- pristine (100) facet of MgO, one impact of a neutral 35 eV Ar atom, incident along the normal, aimed at a point 0.1 Å from the highest Mg atom, on a line that passes 0.10 Å from Mg at the top and 0.09 Å from O 2.1 Å below the top, slab at 0 K, depths below the host's highest atom, negative above it: r2SCAN molecular dynamics (remark: one trajectory, not a mean) distance from the projectile to its nearest atom (at 1 fs) 4.06 Å, distance from the projectile to its nearest atom (at 6 fs) 3.41 Å, distance from the projectile to its nearest atom (at 11 fs) 2.76 Å, distance from the projectile to its nearest atom (at 16 fs) 2.11 Å, distance from the projectile to its nearest atom (at 21.3 fs) 1.53 Å, distance from the projectile to its nearest atom (at 23.7 fs) 1.43 Å
- α-cristobalite SiO2(101) with 4.9 F per nm², one impact of a neutral 25 eV Ar atom, incident along the normal, on a line that passes 0.67 Å from F 0.9 Å above the top and 1.21 Å from Si 0.6 Å below the top, slab at 0 K, depths below the host's highest atom, negative above it: r2SCAN molecular dynamics (remark: one trajectory, not a mean) distance from the projectile to its nearest atom (at 1.2 fs) 3.24 Å, distance from the projectile to its nearest atom (at 7.1 fs) 2.60 Å, distance from the projectile to its nearest atom (at 13 fs) 2.01 Å, distance from the projectile to its nearest atom (at 20.4 fs) 1.59 Å, distance from the projectile to its nearest atom (at 31.6 fs) 2.04 Å, distance from the projectile to its nearest atom (at 42.7 fs) 2.46 Å
- free monolayer of h-BN, one impact of a neutral 35 eV Ar atom, incident along the normal, aimed at a point 0.1 Å from the middle of the widest gap between the top atoms, on a line that passes 1.35 Å from N at the top and 1.38 Å from B at the top, slab at 0 K, depths below the host's highest atom, negative above it: r2SCAN molecular dynamics (remark: one trajectory, not a mean) distance from the projectile to its nearest atom (at 1 fs) 3.49 Å, distance from the projectile to its nearest atom (at 6 fs) 2.90 Å, distance from the projectile to its nearest atom (at 11.1 fs) 2.36 Å, distance from the projectile to its nearest atom (at 16.6 fs) 1.93 Å, distance from the projectile to its nearest atom (at 19.2 fs) 1.81 Å, distance from the projectile to its nearest atom (at 26.3 fs) 1.72 Å
- hydrogen-terminated silicon (110) surface with one H on each topmost atom, one impact of a neutral 25 eV Ar atom, perpendicular incidence, path 1.30 Å from H lying 1.2 Å above the top and 1.31 Å from Si lying at the top itself, slab temperature 0 K, depths referenced to the highest host atom, positive downward: r2SCAN molecular dynamics (remark: one trajectory, not a mean) distance from the projectile to its nearest atom (at 42.4 fs) 2.23 Å, distance from the projectile to its nearest atom (at 50.9 fs) 2.18 Å, distance from the projectile to its nearest atom (at 61.2 fs) 1.78 Å, distance from the projectile to its nearest atom (at 102.8 fs) 2.71 Å, distance from the projectile to its nearest atom (at 207.5 fs) 2.52 Å, distance from the projectile to its nearest atom (at 304.3 fs) 2.64 Å
- fluorinated (1̄11)-oriented surface of monoclinic-phase HfO₂ with fluorine at 18.3 atoms per square nanometre, one impact of a neutral 25 eV Cl atom, normal impact, in-plane distance from the aim point 1.14 Å for F (height 1.0 Å) and 1.30 Å for Hf (depth 0.5 Å), sample at 0 K, depths referenced to the topmost host atom, negative outward: r2SCAN molecular dynamics (remark: one trajectory, not a mean) distance from the projectile to its nearest atom (at 0.8 fs) 3.24 Å, distance from the projectile to its nearest atom (at 6.2 fs) 2.66 Å, distance from the projectile to its nearest atom (at 11.6 fs) 2.11 Å, distance from the projectile to its nearest atom (at 17.1 fs) 1.67 Å, distance from the projectile to its nearest atom (at 23.3 fs) 1.63 Å, distance from the projectile to its nearest atom (at 30.4 fs) 1.98 Å
- adsorbate-free Cu(111), one impact of a neutral 5 eV Cl atom, incidence along the surface normal, impact parameters of 0.71 Å and 1.90 Å with respect to two first-layer Cu atoms, surface temperature 0 K, depth counted downward from the top host atom: r2SCAN molecular dynamics (remark: one trajectory, not a mean) distance from the projectile to its nearest atom (at 1.3 fs) 3.30 Å, distance from the projectile to its nearest atom (at 11.4 fs) 2.68 Å, distance from the projectile to its nearest atom (at 21 fs) 2.06 Å, distance from the projectile to its nearest atom (at 31.9 fs) 1.60 Å, distance from the projectile to its nearest atom (at 34.1 fs) 1.62 Å, distance from the projectile to its nearest atom (at 53.8 fs) 2.05 Å
- uncovered amorphous Al₂O₃ surface, one impact of a neutral 15 eV Ar atom, normal incidence, impact parameters 0.79 Å to O (0.6 Å deep) and 0.88 Å to Al (1.2 Å deep), slab at 0 K, depth measured from the topmost host atom, positive inward: r2SCAN molecular dynamics (remark: one trajectory, not a mean; a learned potential made the glass) distance from the projectile to its nearest atom (at 70.8 fs) 2.90 Å, distance from the projectile to its nearest atom (at 93.1 fs) 3.34 Å, distance from the projectile to its nearest atom (at 117.1 fs) 3.71 Å